First-principles data

| Compound | Case | Functional | Remark | Thermochemical threshold at 0 K [eV] |
|---|---|---|---|---|
| gas-phase dissociative ionization e⁻ + Fe(CO)4(SMe2) → Fe(CO)3(SMe2)⁺ + CO + 2 e⁻ | - | ωB97M-V//ωB97X-D3(BJ) | not checked against measurements; far from the other functionals; the double hybrid and the other functionals disagree; a ground state's spin is unsure | 7.41 |
| ScI2⁺ + OH + 2e⁻ channel in electron ionization of gas-phase ScI2(OH) | - | B2GP-PLYP-D3(BJ)//ωB97X-D3(BJ) | not checked against measurements | 12.45 |
| gas-phase dissociative ionization e⁻ + ZrCl3(OiPr) → ZrCl3 + OiPr⁺ (rearranged) + 2 e⁻ | - | B2GP-PLYP-D3(BJ)//ωB97X-D3(BJ) | not checked against measurements | 10.85 |
| gas-phase dissociative electron attachment e⁻ + InMe(NH2)2 → InMe(NH2)⁻ + NH2 | - | CCSD(T)//ωB97X-D3(BJ) | not checked against measurements; a structure keeps a stray imaginary mode | 1.63 |
| the gas-phase dissociative electron attachment e⁻ + nHexNH2 → CH3CH2CH2CH2CH2CH2NH⁻ + H | parent molecule: hexylamine | r²SCAN-D4//ωB97X-D3(BJ) | not checked against measurements | 3.43 |
| the gas-phase dissociative electron attachment e⁻ + SiF3(OH) → SiF2(OH) + F⁻ | - | B2GP-PLYP-D3(BJ)//ωB97X-D3(BJ) | not checked against measurements | 3.61 |
| gas-phase electron-impact dissociative ionization ZrCl4(OH2) + e⁻ → H2O⁺ + ZrCl4 + 2e⁻ | - | r²SCAN-D4//ωB97X-D3(BJ) | not checked against measurements | 12.96 |
| the gas-phase dissociative electron attachment e⁻ + ZnEt2(OMe2) → ZnEt(OMe2) + C2H5⁻ | - | PBE0-D3(BJ)//ωB97X-D3(BJ) | not checked against measurements | 3.14 |
| gas-phase dissociative electron attachment e⁻ + CuH(dmap) → Cu(dmap) + H⁻ | dmap: 1-dimethylamino-2-propoxo | r²SCAN-D4//ωB97X-D3(BJ) | not checked against measurements | 2.00 |
| the gas-phase dissociative ionization e⁻ + SnCl2(OH2) → SnCl2⁺ + H2O + 2 e⁻ | - | PBE0-D3(BJ)//ωB97X-D3(BJ) | not checked against measurements | 10.48 |
| gas-phase dissociative ionization e⁻ + In(allyl)Me → InMe + allyl⁺ + 2 e⁻ | - | B2GP-PLYP-D3(BJ)//ωB97X-D3(BJ) | not checked against measurements | 8.49 |
| gas-phase dissociative electron attachment e⁻ + GeH3(NMe2) → GeH2(NMe2)⁻ + H | - | r²SCAN-D4//ωB97X-D3(BJ) | not checked against measurements | 1.75 |
| gas-phase negative ion formation via e⁻ + MoOCl(NH2) → MoO(NH2)⁻ + Cl | - | PBE0-D3(BJ)//ωB97X-D3(BJ) | not checked against measurements; a ground state's spin is unsure | 3.69 |
| gas-phase ion-pair formation e⁻ + SiMe3(SH) → SiMe3⁺ + SH⁻ + e⁻ | - | CCSD(T)//ωB97X-D3(BJ) | not checked against measurements | 8.04 |
| BiCl⁺ formation from gas-phase BiOCl (e⁻ + BiOCl → BiCl⁺ + O + 2e⁻) | - | CCSD(T)//ωB97X-D3(BJ) | not checked against measurements | 11.69 |
| AsH2⁺ + SiH3 + 2e⁻ channel in electron ionization of gas-phase AsH2(SiH3) | - | r²SCAN-D4//ωB97X-D3(BJ) | not checked against measurements | 12.29 |
| the gas-phase dissociative ionization e⁻ + MoCl(NCMe)2 → Mo(NCMe)2⁺ + Cl + 2 e⁻ | NCMe: acetonitrile | PBE0-D3(BJ)//ωB97X-D3(BJ) | not checked against measurements | 8.31 |
| the gas-phase dissociative electron attachment e⁻ + SnH2(SiH3) → SnH(SiH3)⁻ + H | - | PBE0-D3(BJ)//ωB97X-D3(BJ) | not checked against measurements | 0.50 |
| loss of H⁻ from CHF2I on gas-phase electron attachment to leave neutral CF2I | - | r²SCAN-D4//ωB97X-D3(BJ) | not checked against measurements | 3.25 |
| gas-phase electron-impact dissociative ionization Ni(allyl) + e⁻ → Ni⁺ + allyl + 2e⁻ | - | CCSD(T)//ωB97X-D3(BJ) | not checked against measurements; a large triples correction | 9.90 |
| the gas-phase ion-pair formation e⁻ + Ru(PhEt)(cod) → Ru(PhEt)⁻ + cod⁺ + e⁻ | PhEt: ethylbenzene, cod: 1,5-cyclooctadiene | r²SCAN-D4//ωB97X-D3(BJ) | not checked against measurements | 11.49 |
| the gas-phase dissociative electron attachment e⁻ + CoF → Co + F⁻ | - | B2GP-PLYP-D3(BJ)//ωB97X-D3(BJ) | not checked against measurements; a ground state's spin is unsure | 0.91 |
| gas-phase dissociative ionization e⁻ + Ta(OEt)5 → Ta(OEt)4 + OEt⁺ (rearranged) + 2 e⁻ | - | ωB97M-V//ωB97X-D3(BJ) | not checked against measurements | 10.71 |
| gas-phase negative ion formation via e⁻ + RuOF → RuF⁻ + O | - | PBE0-D3(BJ)//ωB97X-D3(BJ) | not checked against measurements; a ground state's spin is unsure | 3.64 |
| gas-phase dissociative electron attachment e⁻ + ZnMe2(thf) → ZnMe(thf) + CH3⁻ | thf: tetrahydrofuran | r²SCAN-D4//ωB97X-D3(BJ) | not checked against measurements | 3.10 |
| loss of F⁻ from SiF2Br on gas-phase electron attachment to leave neutral SiFBr | - | r²SCAN-D4//ωB97X-D3(BJ) | not checked against measurements | 1.57 |
| electron-induced loss of a singly charged chlorine cation from gas-phase ICl3 leaving neutral ICl2 and 2 free electrons | - | r²SCAN-D4//ωB97X-D3(BJ) | not checked against measurements | 14.63 |
| gas-phase electron-impact dissociative ionization GaCl(NH3) + e⁻ → NH3⁺ + GaCl + 2e⁻ | - | PBE0-D3(BJ)//ωB97X-D3(BJ) | not checked against measurements | 10.43 |
| gas-phase electron-impact dissociative ionization Cr(CO)5 + e⁻ → CO⁺ + Cr(CO)4 + 2e⁻ | - | B2GP-PLYP-D3(BJ)//ωB97X-D3(BJ) | this method's mean absolute error is over its lab check's limit | 15.85 |
| gas-phase dissociative electron attachment e⁻ + InMe3(py) → InMe2(py) + CH3⁻ | py: pyridine | B2GP-PLYP-D3(BJ)//ωB97X-D3(BJ) | not checked against measurements | 2.82 |
| electron-induced loss of a singly charged hydrogen cation from gas-phase HfH2Cl leaving neutral HfHCl and 2 free electrons | - | ωB97M-V//ωB97X-D3(BJ) | not checked against measurements; spin-contaminated | 16.55 |
| gas-phase dissociative ionization e⁻ + ZrCl(NMe2)2 → Zr(NMe2)2⁺ + Cl + 2 e⁻ | - | B2GP-PLYP-D3(BJ)//ωB97X-D3(BJ) | not checked against measurements | 10.87 |